Task: estimate the ωB97M-V/C-PCM//B3LYP-D4 result for the wet-etch step in which aqueous HF<sub>2</sub>⁻ breaks the Hf-O bond of the HfO<sub>2</sub> cluster model HfF<sub>3</sub>-OHf(OH)<sub>3</sub> (3 added explicit waters, c(etchant) = 1 mol/L, via initial addition of the new group to the metal) (remark: this method missed its lab check; includes the metal's uptake of water; the metal may hold too few waters; forms with a further bridge, which can be much lower, were left out).
Answer: product-complex free energy at 25 °C, referenced to the free reactants -251.8 kJ/mol

Q: What does ωB97M-V/SMD//B3LYP-D4 give for the reaction of the F⁻ anion with the silicon nitride model compound Si(OH)<sub>3</sub>-NHSiH<sub>3</sub> to break the Si–N bond under aqueous conditions (plus 4 explicit H2O, etchant conc. 1 M, proceeding associatively) (remark: this method missed its lab check)?
A: The product-complex free energy at 25 °C, referenced to the free reactants is -10.1 kJ/mol.

Task: estimate the ωB97M-V/C-PCM//B3LYP-D4 result for the aqueous cleavage of the Al-N bond of AlCl2(H2O)-NH2 (a cluster model of AlN) by H3PO4 (3 further explicit waters, etchant at 1 mol/L, a path on which the metal first binds the new group) (remark: this method missed its lab check; includes the metal's uptake of water; the metal may hold too few waters).
Answer: product-complex free energy at 25 °C, referenced to the free reactants -56.4 kJ/mol

Task: estimate the ωB97M-V/SMD//B3LYP-D4 result for the aqueous cleavage of the Si-O bond of SiF3-OSiH3 (a cluster model of SiO2) by water (no further explicit waters, etchant at 1 mol/L, associative path) (remark: this method missed its lab check).
Answer: product-complex free energy at 25 °C, referenced to the free reactants 21.3 kJ/mol

Task: estimate the r²SCAN-D4/SMD//B3LYP-D4 result for the aqueous cleavage of the Si-H bond of SiH2(CH3)-H (a cluster model of hydrogen-rich SiC or SiCO) by OH⁻ (3 further explicit waters, etchant at 1 mol/L, associative path) (remark: this method missed its lab check).
Answer: product-complex free energy at 25 °C, referenced to the free reactants -76.0 kJ/mol

Task: estimate the PBE0-D3(BJ)/SMD//B3LYP-D4 result for the aqueous cleavage of the Si-N bond of Si(NHSiH3)F2-NHSiH3 (a cluster model of silicon nitride) by H2PO4⁻ (3 further explicit waters, etchant at 1 mol/L, associative path) (remark: this method missed its lab check).
Answer: product-complex free energy at 25 °C, referenced to the free reactants -34.2 kJ/mol

Q: What does r²SCAN-D4/SMD//B3LYP-D4 give for Si-Si scission by OH⁻(aq) (Si model cluster: SiH(SiH<sub>3</sub>)<sub>2</sub>-SiH<sub>3</sub>) (without additional explicit water molecules, etchant 1 mol L⁻¹, associative route) (remark: this method missed its lab check; with so few waters the separated reactants lie too high, so the etchant seems too reactive)?
A: The product-complex free energy at 25 °C, referenced to the free reactants is -80.5 kJ/mol.

Task: estimate the LC-ωPBE-D3(BJ)/SMD//B3LYP-D4 result for rupture of the B-N bond of the B(NH<sub>2</sub>)<sub>2</sub>-NHB(NH<sub>2</sub>)<sub>2</sub> cluster model of BN by water, aqueous (in neat water with 3 additional explicit waters, associative route) (remark: this method missed its lab check).
Answer: product-complex free energy at 25 °C, referenced to the free reactants -11.9 kJ/mol

Task: estimate the ωB97M-V/SMD//B3LYP-D4 result for the aqueous cleavage of the Si-N bond of SiF2-NH in the ring SiF2NH(SiH2NH) (a cluster model of silicon nitride) by water (3 further explicit waters, in pure water, associative path) (remark: this method missed its lab check).
Answer: product-complex free energy at 25 °C, referenced to the free reactants -119.3 kJ/mol

Q: What does PBE0-D3(BJ)/SMD//B3LYP-D4 give for Si–N bond cleavage in the silicon nitride cluster model Si(NH<sub>2</sub>)(OH)<sub>2</sub>-N(SiH<sub>3</sub>)<sub>2</sub> by HF with HCl in aqueous solution (3 additional explicit water molecules, 1 M preassociated etchant, associative pathway) (remark: this method missed its lab check)?
A: The product-complex free energy at 25 °C, referenced to the free reactants is -77.8 kJ/mol.

Task: estimate the PBE0-D3(BJ)/SMD//B3LYP-D4 result for the aqueous cleavage of the Si-B bond of Si(OH)3-BH3⁻ (a cluster model of boron-doped silicon) by F⁻ (3 more waters included explicitly, 1 mol dm⁻³ etchant, proceeds dissociatively) (remark: this method missed its lab check; continuum solvation is poor at so high a charge).
Answer: product-complex free energy at 25 °C, referenced to the free reactants -62.6 kJ/mol

Q: What does LC-ωPBE-D3(BJ)/SMD//B3LYP-D4 give for the aqueous cleavage of the In-O bond of In(OH)2(H2O)-OSn(OH)3 (a cluster model of an oxide of In, Ga, Zn or Sn, such as IGZO or ITO) by acid hydrolysis with H3O⁺ (3 more waters included explicitly, 1 mol dm⁻³ etchant, proceeds by hydrolysis) (remark: this method missed its lab check; includes the metal's uptake of water; the metal may hold too few waters; forms with a further bridge, which can be much lower, were left out)?
A: The product-complex free energy at 25 °C, referenced to the free reactants is -89.9 kJ/mol.

Q: What does ωB97M-V/C-PCM//B3LYP-D4 give for the Si–C bond-breaking reaction of SiF<sub>3</sub>-CH<sub>2</sub>Si(OH)<sub>3</sub> (a cluster modeling SiC or SiCO) with F⁻ in water (plus 3 explicit H2O, etchant conc. 1 M, proceeding associatively) (remark: this method missed its lab check)?
A: The product-complex free energy at 25 °C, referenced to the free reactants is -122.4 kJ/mol.

Q: What does LC-ωPBE-D3(BJ)/SMD//B3LYP-D4 give for breaking of the In–O bond in the In<sub>2</sub>O<sub>3</sub> model compound In(OH)<sub>2</sub>(H<sub>2</sub>O)-OIn(OH)<sub>2</sub>(H<sub>2</sub>O) by ethanoic acid under aqueous conditions (3 added explicit waters, c(etchant) = 1 mol/L, via initial addition of the new group to the metal) (remark: this method missed its lab check; includes the metal's uptake of water; the metal may hold too few waters; forms with a further bridge, which can be much lower, were left out)?
A: The product-complex free energy at 25 °C, referenced to the free reactants is -57.9 kJ/mol.

Q: What does ωB97M-V/C-PCM//B3LYP-D4 give for the H<sub>3</sub>PO<sub>4</sub>-induced splitting of the Si–N bond in a water-solvated silicon nitride cluster (SiF<sub>3</sub>-N(SiH<sub>3</sub>)<sub>2</sub>) (plus 4 explicit H2O, etchant conc. 1 M, proceeding associatively) (remark: this method missed its lab check)?
A: The product-complex free energy at 25 °C, referenced to the free reactants is -6.0 kJ/mol.